Calculated properties

BBr3* on W(110) by rev-vdW-DF2 (remark: some starts fell apart, so it may be short-lived) → vibrational zero-point energy change accompanying adsorption 0.01 eV, Bader net charge Q_ads -0.09 e, adsorbate-induced work function change, one adsorbate per 1.14 nm² -0.73 eV, top harmonic vibrational frequency of the adsorbed species 798 cm⁻¹